{"compound": "shorted capacitor of wurtzite Al0.67Sc0.33N (0001) on Ti-ended TiN(111) and under W(110)", "system": "8 cation planes thick, ordered alloy with zigzag chains of the rarer cation, rock-salt TiN and bcc W strained to fit the film, abrupt single-domain model", "method": "PBEsol on r2SCAN+rVV10 geometries", "remark": "not checked against measurements; the bottom electrode is strained by up to 5.6%", "up-minus-down polarization difference in n-type SBH, averaged over both electrodes [eV]": -0.28, "excess energy of the P↑ state over the P↓ state [J m-2]": -1.03}
{"compound": "(001)-oriented polar orthorhombic Hf0.5Zr0.5O2 (space group Pca2_1) between short-circuited nitrogen-terminated TiN(111) electrodes", "system": "8 cation planes thick, ordered alloy, rock-salt TiN strained to fit the film, abrupt single-domain model, polarization counted from cubic fluorite, with 1/2 O removed for each outermost cation at its top interface", "method": "r2SCAN+rVV10", "remark": "not checked against measurements; an electrode reconstructed", "up-minus-down polarization difference in n-type SBH, averaged over both electrodes [eV]": -0.79, "excess energy of the P↑ state over the P↓ state [J m-2]": 0.14, "first-order offset voltage applied to the top electrode to make Pup and P_down equally stable [V]": -0.10}
{"compound": "a shorted capacitor of polar (Pca21) HfO2 (111) between Ru(0001) electrodes", "system": "6 cation planes thick, hcp Ru strained to fit the film, abrupt single-domain model, polarization counted from cubic fluorite, with 1 O added for each outermost cation at its top interface", "method": "RPBE on r2SCAN+rVV10 geometries", "remark": "not checked against measurements", "up-minus-down polarization difference in n-type SBH, averaged over both electrodes [eV]": -0.02, "excess energy of the P↑ state over the P↓ state [J m-2]": -0.52}